First-principles data

Crystal  Case  Theory  Indium-115 quadrupole coupling constant eQV_zz/h [MHz]  N↑ − N↓ in the atom's Voronoi cell [electrons]
c-In2O3  O-site N (N_O), charge 0, spin 1/2, about C1 symmetry, nucleus: In with 5 O at 2.10 to 2.21 Å and 1 N at 2.48 Å, 2.48 Å from the atom with the most spin  DD-PBE0 on HSE06 geometries  -114  0.018